DFT results

formula  symmetry  system  functional  remark  ²⁷Al nuclear quadrupole coupling constant (NQCC) [MHz]  net unpaired spin inside the atomic Voronoi polyhedron [electrons]
wurtzite AlN  P63mc  O on N's site next to O on N's site, charge +1, spin 1/2, about Cs symmetry, nucleus: Al with 4 N at 1.88 to 1.90 Å, 3.12 Å from the atom with the most spin  PBEsol on HSE06 geometries  this charge is never the stable one  1.47  0.011
alpha-aluminum(III) oxide  -  complex formed by a C-for-O substitution and a Mg-for-Al substitution (C<sub>O</sub>–Mg<sub>Al</sub>), charge -1, spin 1, about C1 symmetry, nucleus: Al with 5 O at 1.87 to 2.01 Å and 1 C at 1.90 Å, 1.9 Å from the atom with the most spin  r2SCAN on HSE06 geometries  -  -13.8  0.007